DFT results

PBE0 predicts that NaTe (P63/mmc) has a computed smallest direct gap of 1.569 eV. HSE06 gives ZrMo₂O₈ (C2/c) (-0.8% uniaxial strain along [010]) a computed smallest direct gap of 4.442 eV.